gaseous Rh(NH2)2 (name: diamidorhodium) was studied in B2GP-PLYP-D3(BJ)//ωB97X-D3(BJ) (remark: not checked against measurements; an electronic state is unsure), where its vertical ionisation energy (VIE) equals 8.47 eV.
gaseous Zn(NH2) (name: amidozinc) was studied in r²SCAN-D4//ωB97X-D3(BJ) (remark: not checked against measurements), where its vertical ionisation energy (VIE) equals 8.21 eV, its IP_ad equals 8.15 eV, its vertical electron affinity EA_v equals 1.03 eV, its adiabatic EA equals 1.12 eV and its anion vertical electron detachment energy (VEDE) equals 1.20 eV.
Within r²SCAN-D4//ωB97X-D3(BJ), gaseous Ta(allyl)Cl4 (name: (allyl)tetrachlorotantalum) (remark: not checked against measurements) is found to have a vertical ionisation energy (VIE) of 9.07 eV, an AIE (cation rearranges) of 8.10 eV, a vertical electron affinity EA_v of 1.92 eV, an adiabatic EA of 2.35 eV and an anion vertical electron detachment energy (VEDE) of 2.68 eV.
gaseous Ge(allyl)2 (name: bis(allyl)germanium) was studied in ωB97M-V//ωB97X-D3(BJ) (remark: not checked against measurements), where its vertical ionisation energy (VIE) equals 7.91 eV, its IP_ad equals 7.48 eV, its adiabatic electron affinity (rearranged anion) equals 0.47 eV and its vertical detachment energy of the isomerized anion equals 1.03 eV.